{"compound": "K3AlP2", "space_group": "No. 2", "system": "substitutional sulfur impurity at the phosphorus site, site multiplicity 2, Wyckoff letter i, coordinates 0.41, 0.41, 0.96", "method": "hybrid DFT (HSE06)", "remark": "further charges may be stable", "trap level Et − Ev (+1/0) [eV]": 1.30, "trap depth Ec − Et (+1/0) [eV]": 0.11}